Calculated properties

PBEsol run on TiFe2B4 in Immm finished: ρ_calc = 5.944 g cm⁻³, mean NN distance = 1.933 Å, lattice parameter a = 2.965 Å, b-axis lattice constant = 3.050 Å, ⟨d⟩ from the Fe site to its 7 NNs = 2.149 Å
r2SCAN run on tetragonal Al4Pt5Rh in P4/mmm, No. 123 finished: ρ_calc = 13.70 g cm⁻³, mean NN distance = 2.641 Å, lattice parameter a = 2.843 Å, unit cell dimension c = 17.79 Å, ⟨d⟩ from the Al site to its 12 NNs = 2.717 Å
r2SCAN run on rhombohedral GaLaY3Zn3 in R-3m, No. 166, R-3m-type order, 50% pairs of dissimilar atoms finished: ρ_calc = 5.866 g cm⁻³, mean NN distance = 3.054 Å, lattice parameter a = 5.123 Å, unit cell dimension c = 50.18 Å
r2SCAN run on cubic Mo2NbW in Fm-3m, No. 225 finished: ρ_calc = 12.03 g cm⁻³, mean NN distance = 2.759 Å, lattice parameter a = 6.372 Å, ⟨d⟩ from the Mo site to its 8 NNs = 2.759 Å
r2SCAN run on hexagonal Cr2NZn in P6_3/mmc, No. 194 finished: ρ_calc = 7.189 g cm⁻³, mean NN distance = 2.115 Å, lattice parameter a = 2.742 Å, unit cell dimension c = 13.01 Å, ⟨d⟩ from the Cr site to its 3 NNs = 1.932 Å
r2SCAN+D3(BJ) run on GaAlO3 in Cmc21 finished: ρ_calc = 4.915 g cm⁻³, mean NN distance = 1.831 Å, lattice parameter a = 2.978 Å, b-axis lattice constant = 13.80 Å, unit cell dimension c = 4.757 Å, mean first-shell distance ⟨R⟩ for the O site = 1.907 Å
PBEsol run on tetragonal FeMn2Zn3 in P4/mmm, No. 123 (remark: not the ground state) finished: ρ_calc = 8.005 g cm⁻³, mean NN distance = 2.588 Å, lattice parameter a = 2.628 Å, unit cell dimension c = 21.74 Å, ⟨d⟩ from the Zn site to its 14 NNs = 2.751 Å
r2SCAN run on hexagonal La2NiPdPt8 in P6_3/mmc, No. 194 finished: ρ_calc = 15.24 g cm⁻³, mean NN distance = 2.716 Å, lattice parameter a = 5.397 Å, unit cell dimension c = 17.31 Å
HSE06 run on triclinic Ag2BeS4Si in P1, No. 1 finished: ρ_calc = 4.098 g cm⁻³, mean NN distance = 2.194 Å, lattice parameter a = 6.262 Å, b-axis lattice constant = 6.257 Å, unit cell dimension c = 12.68 Å
r2SCAN run on TiPt9Cu2 in I4/mmm, I4/mmm order with 56% unlike pairs finished: ρ_calc = 18.22 g cm⁻³, mean NN distance = 2.730 Å, lattice parameter a = 5.506 Å, unit cell dimension c = 23.22 Å
r2SCAN run on Rh4NiAl5 in P4/mmm finished: ρ_calc = 7.774 g cm⁻³, mean NN distance = 2.553 Å, lattice parameter a = 2.970 Å, unit cell dimension c = 14.66 Å, ⟨d⟩ from the Rh site to its 8 NNs = 2.577 Å
r2SCAN run on monoclinic Al5Cu4Ir in C2/m, No. 12 finished: ρ_calc = 6.891 g cm⁻³, mean NN distance = 2.459 Å, lattice parameter a = 12.12 Å, b-axis lattice constant = 4.047 Å, unit cell dimension c = 6.819 Å, β angle of the conventional unit cell = 123.1 deg
r2SCAN run on RhPd in I41/amd finished: ρ_calc = 12.12 g cm⁻³, mean NN distance = 2.726 Å, lattice parameter a = 3.855 Å, unit cell dimension c = 7.718 Å, ⟨d⟩ from the Pd site to its 12 NNs = 2.727 Å
HSE06 run on orthorhombic Al3As4In in Fmm2, No. 42 finished: ρ_calc = 4.271 g cm⁻³, mean NN distance = 2.477 Å
r2SCAN run on orthorhombic Ge4Nb2TiZr3 in Amm2, No. 38 finished: ρ_calc = 7.380 g cm⁻³, mean NN distance = 2.632 Å, lattice parameter a = 3.722 Å, b-axis lattice constant = 9.881 Å, unit cell dimension c = 9.765 Å, ⟨d⟩ from the Nb site to its 4 NNs = 2.725 Å
r2SCAN run on hexagonal GeNi6Zn in P-6m2, No. 187 finished: ρ_calc = 9.213 g cm⁻³, mean NN distance = 2.483 Å, lattice parameter a = 5.016 Å, unit cell dimension c = 4.055 Å, ⟨d⟩ from the Ge site to its 12 NNs = 2.505 Å